Q: What does r2SCAN+rVV10 give for an unsupported 8-cation-layer (001) slab cleaved from ferroelectric o-Hf0.5Zr0.5O2 (Pca21) (polar direction c, Hf/Zr/Hf/Zr plane sequence, per 26 Å² cell the positive face gains 1 F⁻ and the negative face has as many O replaced with F) (remark: not checked against measurements)?
A: The tensile (+) or compressive (−) surface stress along the cell's 5.04 Å axis is 1.92 N/m, the surface stress component perpendicular to the 5.04 Å axis (positive in tension) is -0.38 N/m and the absolute shear surface stress along the 5.04 Å lattice vector is 2.16 N/m.

Q: What does r2SCAN+rVV10 give for a free-standing (100) slab of antipolar orthorhombic (Pbca) HfO2 with 6 cation layers (indexed with a = 10.0 Å, b = 5.2 Å, c = 5.0 Å, coverage of 1 HF per 26 Å² on each surface) (remark: not checked against measurements)?
A: The tensile (+) or compressive (−) surface stress along the cell's 5.04 Å axis is -2.88 N/m, the surface stress component perpendicular to the 5.04 Å axis (positive in tension) is 0.16 N/m and the absolute shear surface stress along the 5.04 Å lattice vector is 0.01 N/m.